DFT results

Crystal & Symmetry & System & Method & Result \\
\hline
As2 Cd2 Sr1 & No. 164 & biaxial ε_∥ = +2.4%, (0001) plane & PBEsol & volume 25.8 Å³ per atom \\
Co1 Li8 O6 & No. 185 & +2% axial strain in the [0001] direction & PBEsol & computed band gap 0.46 eV \\
Cs1 La1 O7 P2 & No. 123 & - & SevenNet-l3i5 (machine-learned potential) & formation energy -2.07 eV per atom \\
Ge1 Hf2 Si1 V2 & No. 99 & - & r²SCAN & formation energy -0.74 eV per atom \\